Computed values

AlNi₃ (space group Cmmm, no. 65); LDA; density of states within about 0.2 eV of the Fermi level: 0.877 states/eV per atom; energy relative to the Pm-3m structure: 71.60 meV/atom
CuPt2AgAl4 (space group Cmmm), on the lattice of CuPt2NiAl4; r²SCAN; density of states within about 0.2 eV of the Fermi level: 0.214 states/eV per atom
W₂NiCoP₄ (space group P-3m1, no. 164); r²SCAN; density of states within about 0.2 eV of the Fermi level: 0.310 states/eV per atom
LaZrPd2Ge2 (space group P-3m1); vdW-DF2; density of states within about 0.2 eV of the Fermi level: 0.610 states/eV per atom
WTa₃S₆ (space group R3, no. 146); PBEsol; density of states within about 0.2 eV of the Fermi level: 0.520 states/eV per atom
Bi₂Ba (space group C2/m, no. 12); LDA (remark: doubtful); density of states within about 0.2 eV of the Fermi level: 0.418 states/eV per atom
SnInNiPd (space group P4mm, no. 99), -3.6% uniaxial strain along [001]; SCAN; density of states within about 0.2 eV of the Fermi level: 0.369 states/eV per atom; mean Fermi velocity: 6.741 10⁵ m/s
Ga₃InCo₂Y₄ (space group Cm, no. 8), -1.5% uniaxial strain along [010]; LDA; density of states within about 0.2 eV of the Fermi level: 0.837 states/eV per atom
PtCo₂V (space group P4/mmm, no. 123); PBEsol; density of states within about 0.2 eV of the Fermi level: 0.632 states/eV per atom; mean Fermi velocity: 2.799 10⁵ m/s; spin polarisation near the Fermi level: -27.54 %; shear modulus (Hill average): 161.4 GPa; Young's modulus (Hill average): 401.5 GPa; elastic constant C11: 424.6 GPa
MoFeF₆ (space group R-3, no. 148), on the lattice of CuMoF6; MS-B86bl; density of states within about 0.2 eV of the Fermi level: 1.125 states/eV per atom; spin polarisation near the Fermi level: 38.77 %; largest spin moment on one atom: 3.928 μB
anti-ThCr2Si2-type BiGd₂O₂; PBEsol+U+SOC; density of states within about 0.2 eV of the Fermi level: 0.136 states/eV per atom; largest spin moment on one atom: 6.816 μB; largest orbital moment on one atom, in size: 0.007 μB
Pt₂CoFe (space group Pmmm, no. 47); r²SCAN; density of states within about 0.2 eV of the Fermi level: 0.616 states/eV per atom; mean Fermi velocity: 4.535 10⁵ m/s; spin polarisation near the Fermi level: -54.84 %; largest spin moment on one atom: 3.246 μB
AlCuNb (space group Imma, no. 74); r²SCAN; density of states within about 0.2 eV of the Fermi level: 0.481 states/eV per atom
ZrBaAs₂ (space group P6₃/mmc, no. 194); LDA; density of states within about 0.2 eV of the Fermi level: 0.201 states/eV per atom
Ni₃Pt₃GeSi₂ (space group I-4m2, no. 119), at 6 GPa; AM05; density of states within about 0.2 eV of the Fermi level: 0.312 states/eV per atom
In₂La₃Ge₄ (space group C2/m, no. 12); PBEsol; density of states within about 0.2 eV of the Fermi level: 0.432 states/eV per atom
Cd₄CuAg (space group C2/m, no. 12), on the lattice of AgCuZn4; HISS; density of states within about 0.2 eV of the Fermi level: 0.152 states/eV per atom
Lu2C (space group P-3m1); LDA; density of states within about 0.2 eV of the Fermi level: 0.793 states/eV per atom; mean Fermi velocity: 2.361 10⁵ m/s
RuCeAsO (space group P4/nmm, no. 129); rev-vdW-DF2; density of states within about 0.2 eV of the Fermi level: 1.204 states/eV per atom; spin polarisation near the Fermi level: 66.88 %; largest spin moment on one atom: 0.591 μB
ZnAg₄Sc₅ (space group P4/mmm, no. 123), -4.5% uniaxial strain along [110]; LDA; density of states within about 0.2 eV of the Fermi level: 0.950 states/eV per atom
CoNi5Si3 (space group Amm2); r²SCAN; density of states within about 0.2 eV of the Fermi level: 0.424 states/eV per atom
Cd₃SbBr₃ (space group Pm-3m, no. 221), -3.6% biaxial strain in the (111) plane; N12; density of states within about 0.2 eV of the Fermi level: 0.162 states/eV per atom; energy relative to the unstrained cell: 13.80 meV/atom; mean in-plane stress, positive in tension: -2.087 GPa
RhCrTi₂ (space group P4/mmm, no. 123); LDA; density of states within about 0.2 eV of the Fermi level: 0.781 states/eV per atom; mean Fermi velocity: 3.130 10⁵ m/s
LaMnSb2 (space group P4/nmm), on the lattice of YMnSb2; HSE06; density of states within about 0.2 eV of the Fermi level: 0.454 states/eV per atom; spin polarisation near the Fermi level: 14.17 %; largest spin moment on one atom: 4.005 μB
CuPt-ordered InAs₀.₅Sb₀.₅, at 6 GPa; LDA; density of states within about 0.2 eV of the Fermi level: 0.032 states/eV per atom
MgHfNbAg (space group P4mm); vdW-DF-C09; density of states within about 0.2 eV of the Fermi level: 0.726 states/eV per atom; mean Fermi velocity: 3.626 10⁵ m/s
LaSr₅N₄ (space group C2/m, no. 12), +1% biaxial strain in the (100) plane; r²SCAN (remark: doubtful: the average over energy may be far from the value at the Fermi level itself, and can even change the other way); density of states within about 0.2 eV of the Fermi level: 0.281 states/eV per atom
MoLiPO (space group Pmma, no. 51), +2.4% biaxial strain in the (100) plane; r²SCAN; density of states within about 0.2 eV of the Fermi level: 0.612 states/eV per atom; energy relative to the unstrained cell: 7.526 meV/atom; mean in-plane stress, positive in tension: 3.602 GPa
CuW (space group Pmma, no. 51); BLYP; density of states within about 0.2 eV of the Fermi level: 0.649 states/eV per atom; mean Fermi velocity: 4.533 10⁵ m/s
Sb₂Te₃ (space group R-3m, no. 166); LDA (remark: doubtful); density of states within about 0.2 eV of the Fermi level: 0.335 states/eV per atom
Cr₅Mo₃ (space group P4/mmm, no. 123); LDA (VWN); density of states within about 0.2 eV of the Fermi level: 0.694 states/eV per atom
Pd₅YSe (space group P4/mmm, no. 123), +3% uniaxial strain along [001]; r²SCAN (remark: doubtful: the k-mesh, or the interpolation on it, may be too coarse); density of states within about 0.2 eV of the Fermi level: 0.476 states/eV per atom